Ba2Ag(10-10) slab (space group #164), 4.1 Å thick; DFT-r2SCAN; density of states N(E) averaged over approximately E_F ± 0.2 eV: 1.856 states/eV per atom
Nb4CuGaC2 (space group #187); DFT-r2SCAN; density of states N(E) averaged over approximately E_F ± 0.2 eV: 0.390 states/eV per atom